| Formula | Symmetry | System | Functional | Remark | Result |
|---|---|---|---|---|---|
| 2H-MoS₂ | P6₃/mmc | molybdenum-site barium | G0W0 from r²SCAN + r²SCAN+rVV10 relaxation energies | not converged with the cell's size; not checked against measurements | (0/-1) thermodynamic transition level above the valence band edge 0.24 eV |
| the gas-phase dissociation SiH2(PMe3)⁻ (in loosely held pieces) → SiH(PMe3) + H⁻ | - | - | ωB97M-V//ωB97X-D3(BJ) | not checked against measurements; the ion is at best metastable; a dipole-bound anion wouldn't show in this basis | dissociation energy (T = 0 K) 2.13 eV |
| shorted thin-film capacitor of wurtzite-structured Al₀.₆₇Sc₀.₃₃N(0001) with Ti-terminated TiN(111) as top and bottom electrodes | - | 8 cation planes thick, ordered alloy with zigzag chains of the rarer cation, rock-salt TiN strained to fit the film, single domain, with 1/3 N added for each outermost cation at its top interface, polarized away from the top interface, planes counted from the interface that the polarization points away from | r²SCAN+rVV10 | not checked against measurements; the electrode is strained by up to 5.6%; an interface reacted | polar cation–anion off-centring along the film normal in cation layer 7 0.55 Å; polar cation–anion off-centring along the film normal in cation layer 8 0.59 Å |
| the gas-phase dissociative electron attachment e⁻ + BCl2(NMe2) → BCl2⁻ + NMe2 | - | - | ωB97M-V//ωB97X-D3(BJ) | not checked against measurements | thermodynamic threshold energy at 0 K 4.00 eV |